Simulation summary

RbCs$_3$S$_2$ [P$\bar{4}$m2, No. 115], at 0.5 gigapascals
functional: LDA
lowest optical phonon at the zone centre (negative if imaginary): 46.81 cm⁻¹
mean electronic relative permittivity: 3.816
long-wavelength refractive index (mean over directions): 1.954
birefringence (extraordinary less ordinary index): -0.001